crystal  space group  method  remark  heat of formation [eV atom⁻¹]
Ge₄SSeTe₂  Pm, #6  LDA  doubtful: it includes the strain energy of another functional's geometry  -0.12
GeSiTiZr  Pm, #6  r2SCAN+rVV10  doubtful: it includes the strain energy of another functional's geometry  -0.82
As₂Ga₃P  I4̄m2, #119  MACE-MPA-0 (machine-learned potential)  -  -0.37
AsCV₂ MAX phase  -  PET-OMAD-S (machine-learned potential)  -  -0.63